First-principles data

HgMnTe3O12 in P2/c, (001) surface
functional: learned potential, on a structure that it relaxed and DFT didn't
adsorption energy of H2O by a learned potential, on a structure that it relaxed and DFT didn't: -1.14 eV
adsorption energy of NH3 by a learned potential, on a structure that it relaxed and DFT didn't: -1.86 eV
adsorption energy of H2O less that of NH3 by a learned potential, on a structure that it relaxed and DFT didn't: 0.72 eV

(001) Pt16Co8BP3 surface in P4/mmm, tetragonal, slab: large
functional: learned potential, on a structure that it relaxed and DFT didn't
adsorption energy of H2O by a learned potential, on a structure that it relaxed and DFT didn't: -0.49 eV
adsorption energy of NH3 by a learned potential, on a structure that it relaxed and DFT didn't: -1.32 eV
adsorption energy of H2O less that of NH3 by a learned potential, on a structure that it relaxed and DFT didn't: 0.83 eV

(13-41) Ni6Co6MnB surface in R-3, rhombohedral, slab: large
functional: learned potential, on a structure that it relaxed and DFT didn't
adsorption energy of H2O by a learned potential, on a structure that it relaxed and DFT didn't: -0.61 eV
adsorption energy of NH3 by a learned potential, on a structure that it relaxed and DFT didn't: -1.41 eV
adsorption energy of H2O less that of NH3 by a learned potential, on a structure that it relaxed and DFT didn't: 0.80 eV

(31-3) PtIr surface in C2/m, monoclinic, slab: large
functional: learned potential, on a structure that it relaxed and DFT didn't
adsorption energy of H2O by a learned potential, on a structure that it relaxed and DFT didn't: -0.52 eV
adsorption energy of NH3 by a learned potential, on a structure that it relaxed and DFT didn't: -1.35 eV
adsorption energy of H2O less that of NH3 by a learned potential, on a structure that it relaxed and DFT didn't: 0.83 eV